DFT results

Q: What does LAK on r2SCAN geometries give for a Ga atom (bonded to 4 O; 3.77 Å from the defect) at an O vacancy holding one H (charge +1; as H on metal; the missing O was bonded to 3 Ga; nearest metals Ga at 1.8 Å, Ga at 2.3 Å, Ga at 2.8 Å, Ga at 3.0 Å and Ga at 3.1 Å) in amorphous 1:4:1 indium-gallium-zinc oxide (remark: such values missed their lab check; a learned potential made the glass)?
A: The nuclear quadrupole coupling constant C_Q of ⁷¹Ga is 24.3 MHz.

Task: estimate the LDA result for the polar Pca2₁ phase of ZrO<sub>2</sub> with 12.5 cat.% Sb and compensating vacancies on 3.12% of O sites (zero stress, single Zr<sub>28</sub>Sb<sub>4</sub>O<sub>62</sub> SQS, single domain, axis 1 ∥ long axis, axis 3 ∥ P (fluorite reference)) (remark: not checked against measurements; uncertain, as one strain is very soft).
Answer: d31 piezoelectric coefficient -1.4 pm/V, d32 piezoelectric coefficient -3.1 pm/V, d15 piezoelectric coefficient -5.4 pm/V and d24 piezoelectric coefficient 10.8 pm/V

Q: What does r2SCAN give for a gallium atom occupying a silicon lattice site complexed with an antimony atom occupying a silicon lattice site (Ga<sub>Si</sub>–Sb<sub>Si</sub>) in zincblende Si<sub>0.5</sub>Ge<sub>0.5</sub> (ordered alloy, charge state 0) (remark: such values missed their lab check; one k-point can split like atoms by about 0.3 eV)?
A: The initial-state E<sub>B</sub>(defective) − E<sub>B</sub>(pristine) for Si 2p, averaged over 4 atoms 5.2 Å from the defect center is -0.10 eV, the defect-induced change in the 2p binding energy of one silicon atom 5.3 Å from the center of the defect (initial-state model, relative to the perfect crystal) is 0.11 eV and the defect-induced change in the 2p binding energy of one silicon atom 5.9 Å from the center of the defect (initial-state model, relative to the perfect crystal) is -0.13 eV.

Task: estimate the HSE06 on r2SCAN geometries result for an O atom (bonded to 4 In at 2.09 to 2.39 Å) in amorphous In-Ga oxide (In:Ga = 3:1) (defect-free, quenched sample 1) (remark: such values missed their lab check; a learned potential made the glass).
Answer: C_Q (e²qQ/h) of ¹⁷O 3.17 MHz

Task: estimate the r2SCAN result for the Σ3 (111)[1-10] symmetric tilt CSL boundary in CsCl-type NiAl with Al substituted by Ru (one solute per 0.57 nm² of GB, occupying the most loosely packed Al site) (remark: not checked against measurements).
Answer: E<sub>seg</sub> vs. substitutional solute in bulk NiAl (E<sub>seg</sub> < 0: segregation favored) -0.62 eV

Task: estimate the rev-vdW-DF2 result for CH<sub>3</sub>OH* → CH<sub>3</sub>* + OH* on the Ni/Si-terminated NiSi(010) surface (b < a < c) (remark: not checked against measurements).
Answer: ΔE<sub>rxn</sub> (species adsorbed separately) -1.74 eV

Task: estimate the PBE0-D3(BJ)//ωB97X-D3(BJ) result for the gas-phase DEA channel NiCl(OH) + e⁻ → NiCl + OH⁻ (remark: not checked against measurements).
Answer: thermochemical threshold E<sub>th</sub>(0 K) 2.16 eV

Q: What does r2SCAN give for W (Im-3m) (in compression along [100], other stresses relaxed)?
A: The d<sub>min</sub>(W–W) at peak stress (neighbor pairs of the unstrained lattice) is 2.72 angstrom and the max. W-W interatomic distance at max. stress (zero-strain neighbor list) is 3.29 angstrom.

Task: estimate the r2SCAN+rVV10 on rescaled r2SCAN geometries result for a hydrogen interstitial (H<sub>i</sub>) in MoC (P-6m2) (1 bar H<sub>2</sub> atmosphere, in the absence of compound formation) (remark: not checked against measurements).
Answer: log10 of the hydrogen solubility (atoms per host atom) at 100 °C -12.0, log10 of the hydrogen solubility (atoms per host atom) at 400 °C -8.3 and log10 of the hydrogen solubility (atoms per host atom) at 800 °C -6.6

Task: estimate the r2SCAN result for a hydrogen interstitial (H<sub>i</sub>) in Ta<sub>2</sub>AlC (P6<sub>3</sub>/mmc) (additional low-energy H_i geometry, neighbours Ta ×3, Al ×3, C ×1, nearest perfect-lattice Ta site at 2.09 Å).
Answer: Bader charge on H -0.70 e and Bader atomic volume of hydrogen 5.4 Å3

Task: estimate the PBEsol result for the (02-21) twin boundary in corundum Al2O3 (remark: from thin grains and few k-points, so it can be tenths of an eV off).
Answer: highest occupied level relative to the bulk valence band maximum 0.30 eV and lowest unoccupied state energy referenced to the bulk conduction-band minimum -0.79 eV

Q: What does HISS give for a Ga dangling bond (backed by three N) with added H near the interface of SiO2 on GaN(1-100) (0.6 Å from interface 1 on the GaN side) (remark: one site in one model; a metastable level in HSE06; a lower structure may be missing; the passivant doesn't stay bonded at the defect; the defect moves or rebonds away from this site; the same calculation in HSE06 missed its lab check)?
A: The thermodynamic charge transition level ε(+2/+1) referenced to the GaN valence band maximum is 2.77 eV and the thermodynamic charge transition level ε(+1/0) referenced to the GaN valence band maximum is 1.57 eV.

Q: What does ωB97M-V//ωB97X-D3(BJ) give for the gas-phase dissociation InCl2(NEt2) → InCl2 + NEt2 (remark: not checked against measurements)?
A: The 0 K bond dissociation energy is 2.38 eV.

Q: What does RPBE + transition-state theory with r2SCAN vibrations give for Ti-Si divacancy in TiSi (Pnma) (remark: the same calculation in r2SCAN missed its lab check on diffusion in compounds)?
A: The log₁₀ of the defect's own diffusivity parallel to a (cm²/s, not multiplied by defect concentration) at 300 °C is -16.3.

Q: What does LC-ωPBE-D3(BJ)/SMD//B3LYP-D4 with no outer waters give for the aqueous equilibrium [NbOF(OH)3(H2O)]⁻ + HF ⇌ [NbOF2(OH)2(H2O)]⁻ + H2O (remark: not checked against measurements, and ωB97M-V/SMD's mean absolute error on binding constants is 8.1 log units)?
A: The log10(K<sub>eq</sub>) at T = 25 °C is 10.5.

Task: estimate the rev-vdW-DF2 result for a stack of α-In2Se3-type Ga2Se3 (fourfold side down), α-In2Se3-type Ga2Se3 (fourfold side down) and α-In2Se3-type Ga2Se3 (fourfold side up) (bottom to top) in AbBcA BaAcB AcBbA stacking (site order: bottom to top, uppercase = anion) (remark: not checked against measurements; rough, as the gap is nearly or fully closed).
Answer: interlayer binding energy E<sub>b</sub> per interface 17.50 meV/Å^2, electrostatic potential step Δφ across the slab (vacuum above minus below) -810.6 mV and OOP 2D polarization (positive when pointing up) -7.177 pC/m

Q: What does HSE06 ΔSCF on r2SCAN+rVV10 geometries give for a Si atom (in H5Si2; bonded to 2 H and Si, and to O of the surface) of reacted Si2H6 (split into H5Si2 (on O) and H (on Si)) on amorphous SiO<sub>2</sub> after drying, with 1.4 free OH/nm² and exposed, strained Si centers (surface concentration Γ = 0.69 nm⁻²) (remark: not checked against measurements; one small patch, and a learned potential made the glass; the surface is metastable, as it has a lower form; other products may be lower)?
A: The Si 2p3/2 CLS vs. the Si site with 3 H and one Si as bonded neighbors in gas-phase Si<sub>2</sub>H<sub>6</sub> is 0.11 eV.

Q: What does PBEsol on HSE06 geometries give for an O vacancy (charge -1; spin moment 1 μB; 1.5 Å into the monoclinic HfO2 from the interface; nearest its centre are Hf at 1.9 Å, Hf at 2.1 Å and Hf at 2.3 Å) in a stack of monoclinic HfO2(001) on amorphous SiO2 (remark: atoms' shifts narrowly missed their lab check; one small model of the interface)?
A: The initial-state O 1s BE shift due to the defect for the atom with the higher of 2 distinct values 3.6 Å from its center is -0.26 eV and the defect-induced initial-state Hf 4f core-level shift for one atom 3.9 Å from the defect center is -0.22 eV.

Task: estimate the transition-state theory on optB88-vdW//r2SCAN+rVV10 result for H2O adsorbed on a full inhibitor layer of butylphosphonic acid (bound by BuPO3H2 + OH* → PC4H10O3* + H2O; 3.4 per nm²) on a-TiO<sub>2</sub> with a surface OH coverage of 4.1 per nm² (surface cell area 1.46 nm², p = 10 Pa) (remark: r2SCAN+rVV10 missed its lab check on layers' densities and losses; one patch of a glass that a learned potential made).
Answer: lg θ<sub>eq</sub> for molecular adsorption at 250 °C, with no reactions considered -5.4

Q: What does DLPNO-CCSD(T)/CBS//B3LYP-D4 plus ωB97M-V/SMD solvation give for aqueous-phase Si–Br scission of SiH<sub>3</sub>-Br by the OH⁻ ion (with 3 extra water molecules treated explicitly, 1 mol L⁻¹ etchant, direct pathway involving no adduct) (remark: this method missed its lab check; rough, as its top isn't a saddle)?
A: The ΔG‡ at 25 °C (maximum rise in G from the reactants or any prior minimum) is 31.8 kJ/mol and the log10 of the reaction rate per bond in 1/s from the Eyring equation at 25 °C with 1 M etchant is 7.2.

Task: estimate the r2SCAN+rVV10 result for a freestanding ZrO<sub>2</sub> membrane with (100) faces and 6 cation layers, derived from the antipolar orthorhombic Pbca polymorph (indexed with a = 10.1 Å, b = 5.3 Å, c = 5.1 Å, 1 × (O → 2 F) per 27 Å² surface cell on each side) (remark: not checked against measurements; the k-mesh can miss a band edge).
Answer: ionisation energy I (mean of top and bottom faces) 8.98 eV, depth of the conduction band minimum below the vacuum level, averaged over both faces 4.58 eV and theoretical bandgap (counting any surface states) 4.40 eV

Task: estimate the ωB97M-V//ωB97X-D3(BJ) result for the gas-phase dissociative electron attachment e⁻ + GaH(OEt) → Ga(OEt) + H⁻ (remark: not checked against measurements).
Answer: thermochemical threshold E<sub>th</sub>(0 K) 0.24 eV

Q: What does ωB97M-V/SMD//B3LYP-D4 give for the aqueous cleavage of the Si-H bond of Si(OSiH3)3-H (a cluster model of silicon's native oxide) by water (helped by F⁻) (3 additional explicit water molecules, 1 M etchant, associative mechanism) (remark: this method missed its lab check)?
A: The reactant-complex free energy at 25 °C, referenced to the free reactants is 40.6 kJ/mol, the first transition-state free energy with respect to infinitely separated reactants (silicon–oxygen bond formation and hydrogen transfer, 25 °C) is 66.5 kJ/mol, the Gibbs free energy of the intermediate (adduct) relative to the separated reactants at 25 °C is 59.7 kJ/mol, the ΔG(separated reactants → TS2) for Si–H bond cleavage with transfer of H at 25 °C is 92.2 kJ/mol and the G<sub>rel</sub> of the product complex (25 °C, reference: infinitely separated reactants) is -65.7 kJ/mol.

Q: What does B2GP-PLYP-D3(BJ)//ωB97X-D3(BJ) give for the gas-phase dissociative ionization e⁻ + AlEtCl2 → AlEtCl⁺ + Cl + 2 e⁻ (remark: not checked against measurements)?
A: The thermochemical threshold E<sub>th</sub>(0 K) is 11.85 eV.

Task: estimate the PBE0-D3(BJ)/SMD//B3LYP-D4 with no outer waters and a literature proton hydration energy result for the reaction C<sub>6</sub>H<sub>6</sub>NO<sub>2</sub>⁺(aq) ⇌ C<sub>6</sub>H<sub>5</sub>NO<sub>2</sub>(aq) + H⁺(aq) (ligand, in any protonation state: picolinate) (remark: the same calculation in ωB97M-V/SMD missed its lab check; the method's mean absolute error on like measurements is 3.8 log units).
Answer: acid ionization constant (pK_a) at 25 °C 0.4

Task: estimate the HSE06 on r2SCAN geometries result for an O atom (bonded to 3 Ga; 2.76 Å from the defect) at an O vacancy (charge 0; the missing O was bonded to 1 In and 2 Ga; nearest metals Ga at 1.6 Å, In at 1.7 Å, Ga at 2.5 Å, Zn at 3.0 Å and Ga at 3.5 Å) in amorphous InGaZnO4 of low density (5.53 g/cm³) (remark: such values missed their lab check; a learned potential made the glass).
Answer: C_Q (e²qQ/h) of ¹⁷O 5.24 MHz

Q: What does r2SCAN+rVV10 give for the polar Pca2₁ phase of Hf<sub>0.5</sub>Zr<sub>0.5</sub>O<sub>2</sub> with 12.5 cat.% Er and compensating vacancies on 3.12% of O sites (no applied stress, one SQS realization with cell contents Hf<sub>14</sub>Zr<sub>14</sub>Er<sub>4</sub>O<sub>62</sub>)?
A: The effective coordination number of erbium is 6.8, the d<sub>mean</sub>(Er), bond length is 2.279 angstrom, the effective coordination number of hafnium is 6.5, the d<sub>mean</sub>(Hf), bond length is 2.121 angstrom, the effective coordination number of zirconium is 6.6 and the d<sub>mean</sub>(Zr), bond length is 2.142 angstrom.

Task: estimate the r2SCAN result for Al substituting for N in an orthorhombic Hf<sub>0.5</sub>Zr<sub>0.5</sub>O<sub>2</sub> capacitor with TiN(111) electrodes and 5.6 additional O atoms per nm² (in the interfacial atomic layer of the electrode at interface 1, 6 Ti nearest neighbours, areal density 6.3×10¹³ cm⁻²) (remark: one site in one model; the defect moves or rebonds away from this site).
Answer: length of the shortest bond formed by the Al atom, with O 1.85 angstrom and q<sub>B</sub>(Al), the net Bader charge 1.60 e

Task: estimate the optB88-vdW//rev-vdW-DF2 result for SiClCH₃(ads) on Ru(0001) (remark: the same calculation in rev-vdW-DF2 missed its lab check).
Answer: reaction energy of formation from gaseous CH<sub>4</sub>, SiH<sub>4</sub>, HCl and H<sub>2</sub> -2.49 eV

Q: What does B2GP-PLYP-D3(BJ)//ωB97X-D3(BJ) give for gaseous Nb(NtBu)Cl3 (name: (tert-butylimido)trichloroniobium) (remark: not checked against measurements)?
A: The ionisation energy (vertical) is 10.12 eV, the adiabatic ionization potential is 9.53 eV, the EA_vert is 0.84 eV, the EA (adiabatic) is 1.45 eV and the vertical detachment energy (VDE) of the anion is 1.87 eV.

Task: estimate the transition-state theory on rev-vdW-DF2//r2SCAN+rVV10 result for HfCl4 adsorbed on a full inhibitor layer of pyridine (bound by pyridine → C5H4N* + ½ H2; 4.5 per nm²) on bare TiN(100) (1.78 nm² cell, gas at 10 Pa) (remark: not checked against measurements; with estimated vibrations).
Answer: lg θ<sub>eq</sub> for molecular adsorption at 250 °C, with no reactions considered -10.3

Q: What does HSE06 give for an oxygen interstitial complexed with an oxygen interstitial (O<sub>i</sub>–O<sub>i</sub>) in monoclinic Ga<sub>2</sub>O<sub>3</sub> (most favourable atomic arrangement for each defect charge) (remark: not checked against measurements)?
A: The (2−/0) charge transition level above the VBM is 2.89 eV, the pressure coefficient of the energy separation from the VBM up to the (0/-2) level is -10 meV/GPa and the pressure coefficient of E<sub>C</sub> − ε(0/-2) is 57 meV/GPa.